DFT results

CdHgPCl (Pmm2), +2.4% biaxial strain in the (010) plane; PBE+D3(BJ); minimum optical phonon frequency ω_min at the Γ point (imaginary modes negative): 52.09 cm⁻¹
Pt3PdGe2Si2 (Pm); PBEsol; average DOS within approximately ±0.2 eV of the Fermi level: 0.240 states/eV per atom